Computed values

Crystal  Symmetry  System  Theory  Energy of formation [eV]
InAl2As3  P1  neutral As vacancy (site 4 of 6), supercell size: 24 atoms, reference: pure elements  PBEsol  2.44